Simulation summary

rev-vdW-DF2 predicts that BiFeO3 (P4mm) (-1.5% uniaxial strain along [100]) has a total magnetic moment per atom of 0.00 μB/atom. Experiment gives BiFeO3 (perovskite) a saturation moment per atom of 0.01 μB (in a saturating field, 5 K, weak ferromagnetism of canted antiferromagnet, epitaxial film, SQUID magnetometry).